DFT results

Q: What does ωB97X-D3(BJ) give for an intermediate of the gas-phase ligand exchange Ir(acac)(cod) + Si2H6 → IrH(cod) + CH3C(O)CHC(CH3)OSiH2SiH3 (singlet, whose only reacting bonds are the old Ir-O and the new Ir-H; acac: acetylacetonate, cod: 1,5-cyclooctadiene)?
A: The entropy at 298 K and 1 bar relative to the separated reactants is -167.2 J/(mol K), the Ir-Si distance (additional bond between the two reactants) is 2.34 Å, the Ir-Si Mayer bond order (additional bond between the two reactants) is 0.89 and the total Hirshfeld charge on the first reactant's atoms is 0.21 e.

Q: What does DFT (PBEsol) give for Ir_3 cluster on the clean RuAl(110) surface (prior to any reaction with the substrate) (remark: the same calculation in r2SCAN+rVV10 missed its lab check)?
A: The energy of the heaped or upright form less the flat-lying form is 1.71 eV.

Q: What does DFT (r2SCAN) give for an O atom (bonded to 1 In, 1 Ga and 1 Zn; 2.91 Å from the defect) at an O vacancy holding one H (charge -1; as H on metal; the missing O was bonded to 2 In and 1 Ga; nearest metals Ga at 1.6 Å, In at 2.1 Å, In at 2.7 Å, Ga at 3.5 Å and Ga at 3.6 Å) in amorphous InGaZnO4 generated with a cooling rate of 270 K/ps (remark: not checked against measurements; a learned potential made the glass; it may ionize in a larger cell; metals trap two of the electrons, and in HSE06 such forms are almost never as stable as charge +1; without the cell's charged background, about 0.2 eV higher per unit of positive charge; with the core hole its sign may differ)?
A: The initial-state O 1s binding-energy shift (relative to its element's mean in the defect-free film) is 0.04 eV and the initial-state O 1s binding-energy shift (relative to the same atom without the defect) is -0.15 eV.

Task: estimate the DFT (PBEsol) result for the band of the torsion of OH bonded to Si (mixed with the bend of OH bonded to Hf; one mode per cell) at the reacting site after the step Hf-O-H* + SiH3(NiPr2) → Hf-O-SiH3* + HNiPr2 (earlier: HfCl4 binds at O-H and loses Cl as HCl, then H2O replaces the grafted group's Cl with OH, releasing HCl (three times)) on α-cristobalite SiO2(101) surface with 4.9 single silanol groups per nm² (supercell cross-section 1.6 nm²) (remark: not checked against measurements; the product may have lower forms).
Answer: infrared intensity (per cell, field normal to the surface) 36 km/mol

Task: estimate the r2SCAN+rVV10 result for a freestanding (100)-oriented tetragonal HfO2 (P42/nmc) thin film with a thickness of 8 cation layers (orientation given for a 3.6 × 3.6 × 5.2 Å bulk cell, each surface carrying 1 adsorbed H2O per 37 Å²) (remark: not checked against measurements; it may have no barrier to the lower form; sensitive to the arrangement of H; only metastable; the k-mesh can miss a band edge).
Answer: ionisation energy (face with the higher vacuum level) 7.65 eV, ionisation energy (face with the lower vacuum level) 6.54 eV, electron affinity (face with the higher vacuum level) 2.94 eV, electron affinity (face with the lower vacuum level) 1.83 eV and calculated band gap (counting any surface states) 4.7 eV

Q: What does RPBE-D3//r2SCAN+rVV10 give for BH3 adsorbed on Si(100)-(2×1), with one OH and one H on each dimer, and every OH on the same side of the row (coverage 0.85 per nm², intact) (remark: not checked against measurements)?
A: The adsorption energy (against half a free B2H6 molecule) is 0.01 eV.

Q: What does HSE06 ΔSCF on r2SCAN+rVV10 geometries give for a surface O atom (bonded to H and 2 Al, and to Hf of the adsorbate; donating 2 H bonds to O; 0.2 Å above the adsorbate-free surface's top heavy atom) beside intact adsorbed Hf(OEt)4 on hydroxylated α-Al2O3(0001) (15.3 bridging OH/nm²) (adsorption density 0.73 nm⁻²) (remark: its lab check passed, but had no case like this)?
A: The core-level O 1s binding energy (from the vacuum level of the adsorbate-free surface, calibrated to one measured line) is 536.03 eV and the core-level O 1s binding-energy shift (relative to the substrate's own line) is 1.87 eV.

Task: estimate the hybrid DFT (HSE06) result for vacant O site in amorphous In–Ga–Zn oxide (In:Ga:Zn = 2:1:3) (electron chemical potential at the CBM, ½O2 as the reservoir) (remark: a learned potential made the glass; not checked against measurements).
Answer: standard deviation over samples of the lowest formation energy plus long-range migration barrier (charge +2) 0.32 eV